Simulation summary

Task: estimate the ωB97X-D3(BJ) result for the gas-phase protolysis Ta((CH3)3CN)(N(CH3)2)3 + CH3CH(CH3)OH → Ta(CH3CH(CH3)O)((CH3)3CN)(N(CH3)2)2 + HN(CH3)2.
Answer: length of the newly formed Ta–O bond in the first product 1.92 Å, BO_Mayer(Ta–O) of the new bond in product 1 1.03, Hirshfeld charge of Ta in the first product 0.69 e, length of the newly formed H–N bond in the second product 1.01 Å and Mayer bond order (MBO) of the newly formed H–N bond in the second product 0.98